Crystal & Symmetry & System & Theory & Remark & Diffusion activation energy at constant vacancy concentration [eV] \\
\hline
IrSi (iridium monosilicide) & Pnma & palladium diffusion by exchange with a vacancy, Ir-substitutional, in a pair with V_Ir, axes chosen so that c > a > b & RPBE on r2SCAN geometries & the same calculation in r2SCAN missed its lab check; an upper bound & 2.75 \\